Simulation summary

| crystal | symmetry | method | E_f [eV atom⁻¹] |
|---|---|---|---|
| B3 Be3 F4 Na1 O9 Sr3 | R3m, #160 | DFT-r2SCAN | -3.2 |